Calculated properties

We ran a mean-field microkinetic model on optB88-vdW//rev-vdW-DF2 (worse than guessing on published processes) on thermal (plasma-free) ALD of Ir on Ir(100), Ir(acac)(CO)₂ + H₂ chemistry (doses: 10 Pa for 2 s then 100 Pa for 10 s, with 5 s purges, acac: acetylacetonate) (remark: this model missed its lab check; the model has no sink for the precursor's carbon, so any that stays limits growth) and found that its T_low of the atomic layer deposition window, scanned from 50 to 400 °C is 200 °C.
We ran r²SCAN on indium-site rhenium (Re_In) in c-indium sesquioxide (6-fold O-coordinated In site, mean distance 2.18 Å, total magnetic moment 2 μB for q = +2 and 3 μB for q = +1, metastable configuration for q = +2) (remark: the host also self-traps holes; from an extrapolated curve; such barriers missed their lab check, and real ones can be far lower) and found that its classical barrier for hole capture at charge state +1 (configuration-coordinate diagram) is 0.08 eV and its activation barrier for capture of a hole at charge +1, Marcus model is 0.07 eV.
When the ligand transfer F* + SiCl2(CH3)2 → Cl* + SiFCl(CH3)2, which hands Cl to the added Ga atom (originally bonded to 6 F) on GaF₃(01-12) with a single GaF₃ unit added (A = 2.01 nm² per surface cell) is calculated with HSE06-D3(BJ)//r2SCAN+rVV10 (remark: not checked against measurements; the product has a lower form), the ΔE_reaction, most strongly bound state found to noninteracting products is 1.22 eV.
We ran r2SCAN molecular dynamics on a lattice O atom given an initial recoil energy in hafnium dioxide (monoclinic baddeleyite lattice (a < b < c, β = 99°), recoil atom with 3-fold Hf coordination, simulation box of 192 atoms at 0 K, initial velocity roughly 3° from [001] and 69° from the vector to a bonded neighbor, along a line passing 1.0 Å from the O atom 2.6 Å in front) and found that its maximum displacement of the primary knock-on atom after a recoil of 11.9 eV is 2.06 Å, its maximum displacement of the primary knock-on atom after a recoil of 14.3 eV is 2.28 Å, its maximum displacement of the primary knock-on atom after a recoil of 17.2 eV is 2.54 Å, its maximum displacement of the primary knock-on atom after a recoil of 20.6 eV is 3.31 Å and its maximum displacement of the primary knock-on atom after a recoil of 22.6 eV is 4.08 Å.
We ran r²SCAN on an In atom (with a share of the trapped electrons; neighbours O at 2.08, 2.17, 2.29 and 2.38 Å; nearest metal Ga at 2.71 Å; 4.93 Å from the defect) at interstitial H (charge -1; as a hydroxyl; nearest metals Ga at 2.4 Å, Ga at 2.5 Å, In at 3.1 Å, Ga at 3.3 Å and Ga at 3.3 Å) in amorphous In-Ga-Zn oxide (In:Ga:Zn = 1:2:1) (remark: a learned potential made the glass; metals trap two of the electrons, and in HSE06 such forms are almost never as stable as charge +1; includes a lasting rearrangement of the glass) and found that its change in atomic-sphere s occupancy Δn_s (same atom, with the defect minus without) is 0.12.
We ran r2SCAN+rVV10 on the etch step (*O)SiF3 + PF3(g) → *OPF2 + SiF4(g) (PF3 breaking the last Si-O back bond; once the site has reacted with 1 HF) on geminal-silanol-terminated α-quartz SiO₂(0001) (9.7 OH nm⁻²) (1.44 nm² slab model) and found that its ZPE correction to the activation energy from the adsorbed state is 0.00 eV, its zero-point energy correction to the TS energy with respect to the isolated reactants is 0.02 eV, its vibrational zero-point correction to ΔE_ads of the unreacted molecule is 0.02 eV and its ZPVE term in ΔE_r (sep. reactants → sep. products) is 0.00 eV.
We ran PBE0-D3(BJ)//ωB97X-D3(BJ) on the ligand-exchange pathway from PtCl₂(CO)₂ + Ga(CH₃)₃ to Pt(CH₃)Cl(CO)₂ + Ga(CH₃)₂Cl in the gas phase (remark: not checked against measurements) and found that its reaction enthalpy ΔH_r (298 K) is -85.5 kJ/mol.
When C diffusion along the (11-24)[1-100] symmetric tilt grain boundary in hcp Ru is calculated with r²SCAN (remark: this method missed its lab check), the ΔE_sub of C relative to the most stable C state there is 1.19 eV and the relative energy of interstitial C, referenced to the most stable C state there is 0.00 eV.
We ran DD-r2SCAN on Al on C's site in 4H-SiC [P63mc] (on the quasi-cubic site of C, net spin 2 μB at charge +3 and 1 μB at charge +2) (remark: the spin is unsure; the same atoms are lower as another defect) and found that its ΔQ (+3/+2) is 1.18 amu^½ Å and its largest atom displacement on changing charge state, +3/+2 is 0.15 Å.
When one impact of a neutral 25 eV Xe atom on F-modified Si(100) (13.5 F nm⁻² added to the bare p(2×2) buckled-dimer reconstruction) (normal incidence, aim point 0.1 Å from the highest-lying Si, line–atom distances 1.30 Å (F, 0.8 Å above top) and 1.50 Å (F, 0.6 Å above top), 0 K slab) is calculated with r2SCAN+rVV10 on r2SCAN geometries (remark: not checked against measurements; the slab is thin for this impact; one trajectory, not a mean), the E(relaxed slab) + E(departed species at rest) − E(initial slab) − E(free projectile) is 5.36 eV.
When the decomposition of SiCl₃I* into SiCl₂I* and Cl* over Ni/Si-terminated NiSi(010) (lattice constants ordered b < a < c) is calculated with optB88-vdW//rev-vdW-DF2 (remark: the same calculation in rev-vdW-DF2 missed its lab check; only an estimate, as no saddle converged), the intrinsic activation energy of the surface step, from the adsorbed reactant is 0.17 eV and the E_a,app (from the gas-phase reactant) is -0.54 eV.
When the HCOOH* + Br* → HCOO* + HBr* step on the (111) surface of Mo is calculated with harmonic transition-state theory on r2SCAN+rVV10//rev-vdW-DF2 (remark: the same calculation in rev-vdW-DF2 missed its lab check on barriers; the path's real top is probably higher; only an estimate, as no saddle converged), the 200 °C forward rate constant per site at unit coverages, log10(k/s⁻¹) is -3.0, the 300 °C forward rate constant per site at unit coverages, log10(k/s⁻¹) is -0.1, the 400 °C forward rate constant per site at unit coverages, log10(k/s⁻¹) is 2.0 and the log10 of the reverse rate constant in s⁻¹ at 300 °C, per site at unit coverages is 12.7.
When HCHO(ads) → HCO(ads) + H(ads) on Rh(111) with 1.3 nm⁻² of preadsorbed hexafluoroacetylacetonate (1.57 nm² cell, hfac: hexafluoroacetylacetonate) is calculated with harmonic transition-state theory on r2SCAN+rVV10//rev-vdW-DF2 (remark: the same calculation in rev-vdW-DF2 missed its lab check on clean surfaces' barriers; any barrier to entering the layer is left out; the slab's lower magnetic state isn't used), the log10 of the reactive sticking probability at 300 °C, assuming no blocking by the layer is 0.0.
When Pd migration by the vacancy mechanism in TiC [Fm-3m] (on C's site, paired with a vacancy of C) is calculated with r²SCAN, the palladium Bader net charge in the minimum-energy state is -1.01 e, the magnetic moment of Pd in the lowest-energy state is 0 μB, the defect-induced volume change upon relaxation, lowest-energy state is 15.3 Å^3, the nearest palladium-titanium separation in the lowest-energy state is 2.30 Å and the nearest palladium-carbon separation in the lowest-energy state is 2.90 Å.
We ran LAK on r2SCAN geometries on an O atom (bonded to 1 Ga and 2 Zn; 3.19 Å from the defect) at an O vacancy holding one H (charge -1; as H on metal; the missing O was bonded to 2 Ga and 1 Zn; nearest metals Ga at 1.8 Å, Ga at 1.9 Å, Ga at 3.1 Å, Ga at 3.1 Å and Zn at 3.3 Å) in amorphous Ga-Zn oxide (Ga:Zn = 2:1) (remark: such values missed their lab check; a learned potential made the glass; metals trap two of the electrons; the sign means little, as η is near 1) and found that its C_Q (e²qQ/h) of ¹⁷O is -3.64 MHz.
We ran r2SCAN+rVV10 on wurtzite AlN co-doped with Be (25% of cation sites) and Ge (25% of cation sites) (unstressed, one Al₂₄Be₁₂Ge₁₂N₄₈ SQS, +P to −P along the lowest unconstrained path located, 48 f.u. switched) and found that its volume per cation site at the transition state is 20.13 Å^3, its saddle-point c/a ratio is 1.635 and its calculated band gap E_g (at the transition state) is 2.7 eV.
When layered hexagonal (held flat) AlN with Zn on 4.17% of the cation sites and Sn on 4.17% of the cation sites (stress-free, one quasi-random Al44Zn2Sn2N48 cell) is calculated with r²SCAN (remark: not checked against measurements), the relative energy with respect to the wurtzite phase is 256.7 meV per formula unit.
We ran RPBE//r2SCAN+rVV10 on the reaction N-SiI3* + NH3 → N-SiI2(NH2)* + HI (co-reactant's ligand exchange; following N-H* + SiI4 → N-SiI3* + HI; the grafted Si is bonded to one NH of the surface) on β-phase Si₃N₄(0001) at coverages of 6.0 NH₂ nm⁻² and 6.0 NH nm⁻² (lateral cell size 1.50 nm²) (remark: r2SCAN+rVV10 missed its lab check on barriers) and found that its activation energy from the adsorbed state is 0.58 eV, its energy of the activated complex with the isolated reactants taken as zero is 0.67 eV, its reverse barrier, transition-state energy minus that of an intermediate is 0.95 eV and its overall ΔE‡ including the desorption step (greatest rise from any state to any that follows it) is 0.67 eV.
We ran HISS on V_O with added H near the a-HfO₂/a-Al₂O₃ interface (5.0 Å into the a-Al₂O₃ from interface 1) (remark: one site in one model; the same calculation in HSE06 missed its lab check) and found that its ε(+1/-1) − E_VBM, a-HfO₂ is 5.33 eV.
When titanium-site chromium (Cr_Ti) in anatase titanium(IV) oxide [I4₁/amd] (total magnetization (μB): 1 for q = +1, 2 for q = 0) is calculated with DD-r2SCAN, the ΔQ (+1/0) is 2.57 amu^½ Å and the largest atom displacement on changing charge state, +1/0 is 0.23 Å.
We ran r²SCAN on interstitial C in monoclinic ZrO2 [P21/c] (net spin 1 μB at charge +3 and 0 μB at charge +2, in a metastable form at charge +2) (remark: one charge is never the lowest (negative U); the host also self-traps holes; such energies were too low in their lab check) and found that its vertical photoluminescence energy for hole capture at charge +2 is 0.11 eV and its vertical optical transition energy for hole ionization at q = +3 is 3.42 eV.
When diffusion of the pair of substitutional Ta and a vacancy on Si sites along the (114)[1-10] symmetric tilt grain boundary in C11b MoSi2 is calculated with r²SCAN (remark: not checked against measurements; may be too low, as the bulk's cell is small), the E_seg relative to the same defect in bulk MoSi₂ (negative = bound) is -4.02 eV.
We ran HSE06 ΔSCF on HSE06+D3(BJ) geometries on a Si atom (bonded to 3 O at 1.62 to 1.66 Å and 1 Si at 2.35 Å; 1.6 Å from the defect's centre; 3.1 Å into the amorphous SiO2 from the interface) at an O vacancy (charge 0; 1.8 Å into the amorphous SiO2 from the interface) in a stack of amorphous SiO₂/monolayer MoS₂ stack (remark: atoms' shifts narrowly missed their lab check; one small model of the interface; the frozen core made Si's shifts 12% too large in test molecules) and found that its Si 2p core-level shift with respect to the mean binding energy in the interior of a-SiO₂ without the defect is -0.85 eV.
We ran RPBE//r2SCAN+rVV10 on the reaction SiH4(g) + Cl* → SiH3* + HCl(g) (exchange with a surface group; the two bonds swap partners) at a surface Ge atom next to Si on Cl-covered Si(001)-2×1 (2.36 nm² cell) (remark: not checked against measurements; a higher saddle may lie on the way; other bonds change too; the saddle covers only a later part of the step; the saddle covers only part of the step) and found that its barrier for the back reaction of the adsorbed products is 1.10 eV.
We ran r²SCAN on a Zn atom (bonded to 3 O and 1 H; to 4 O without the defect; 1.94 Å from the defect) at an O vacancy holding two H (charge +2; as one H on metal and a hydroxyl; the missing O was bonded to 1 In and 3 Zn; nearest metals Zn at 1.9 Å, Zn at 2.0 Å, In at 2.2 Å, Zn at 2.2 Å and Zn at 2.8 Å) in amorphous In-Zn oxide (In:Zn = 1:2) (remark: not checked against measurements; a learned potential made the glass; without the cell's charged background, about 0.2 eV higher per unit of positive charge; with the core hole its sign may differ) and found that its initial-state Zn 1s core-level binding energy shift relative to the Zn average in the defect-free film is 1.12 eV and its defect-induced initial-state shift in the Zn 1s binding energy of the same atom is 0.88 eV.
We ran HSE06 on r2SCAN geometries on a Ga atom (bonded to 5 O; 3.58 Å from the defect) at an O vacancy (charge +2; the missing O was bonded to 1 In and 3 Ga; nearest metals Ga at 2.2 Å, Ga at 2.3 Å, Ga at 2.3 Å, In at 2.7 Å and Ga at 3.0 Å) in amorphous In-Ga oxide (In:Ga = 1:1) (remark: such values missed their lab check; a learned potential made the glass) and found that its ⁷¹Ga quadrupole coupling constant (C_Q) is -14.0 MHz.
We ran rev-vdW-DF2 on the band of the Ga-O stretch of OH bonded to Ga (one mode per cell) at the reacting site before the step O-SiH2(NHtBu)* + H2O → O-SiH2(OH)* + tBuNH2 (earlier: SiH2(NHtBu)2 binds at O-H and loses NHtBu as tBuNH2) on amorphous InGaZnO₄ with a surface OH density of 6.9 nm⁻² (A_cell = 1.2 nm²) (remark: such values missed their lab check in r2SCAN+rVV10; one small patch, and a learned potential made the glass) and found that its harmonic vibrational frequency is 590 cm⁻¹.
We ran B3LYP-D4/C-PCM on the third TS of the Si-N hydrolysis of Si(NHSiH₃)(NH₂)₂-NHSiH₃ (Si3N4 cluster model) in water (3 further explicit waters, in pure water, associative path; at this point: H transfer) and found that its Si–N(leaving group) distance is 1.750 Å and its magnitude of the unstable-mode frequency is 606 cm⁻¹.
When As on Ga's site in zinc-blende GaP [F-43m] (neutral) is calculated with HSE06 (partly with r2SCAN force constants) + T-matrix (remark: not checked against measurements; from a small supercell, whose images affect the defect strongly; the force constants are rough), the lowest resonance frequency in phonon scattering from the phase shifts, including broad resonances is 1.9 THz.
When the recoil ejection of AlF from the surface of reconstructed amorphous Al₂O₃ with F (20.1 eV recoil along the outward surface normal applied to AlF as a unit, bridging ligands included, 3 Al-O and 1 F-Al surface bonds, Al 2.74 Å beneath the topmost atom, 1.11 nm² supercell, T = 0 K, single MD trajectory, fragment taken as the kicked atoms with any ligands carried along, less any that detached) is calculated with r2SCAN molecular dynamics (remark: a learned potential made the glass), the sphere-projected magnetic moment of the leaving fragment at 5.92 fs is 0.00 μB, the sphere-projected magnetic moment of the leaving fragment at 12.05 fs is 0.00 μB, the sphere-projected magnetic moment of the leaving fragment at 18.43 fs is 0.00 μB, the sphere-projected magnetic moment of the leaving fragment at 24.96 fs is 0.00 μB, the sphere-projected magnetic moment of the leaving fragment at 33.74 fs is 0.00 μB and the sphere-projected magnetic moment of the leaving fragment at 43.86 fs is 0.00 μB.
We ran r2SCAN+rVV10 on GaN(0001), with three F for every four top Ga atoms, after replacing 5.7 N per nm² by 3 F each (1.05 nm² cell) (remark: a rebuilt layer, which a real surface needn't reach; the polar slab has an unscreened field) and found that its average Bader charge before modification on lifted surface Ga bonded to 3 added F is 1.79 e, its Bader charge after modification (mean), lifted surface Ga bonded to 3 added F is 2.17 e, its mean length of the intact back bonds to F before the modification (lifted surface Ga bonded to 3 F of the added atoms) is 2.177 Å and its mean length of the intact back bonds to F after the modification (lifted surface Ga bonded to 3 F of the added atoms) is 1.931 Å.
We ran B3LYP-D4/C-PCM on the first intermediate in the aqueous cleavage of the Si-N bond of SiF3-NHCH3 (a cluster model of SiCN) by F⁻ (3 further explicit waters, etchant at 1 mol/L, associative path; at this point: adduct) and found that its Si–N(leaving group) distance is 1.726 Å.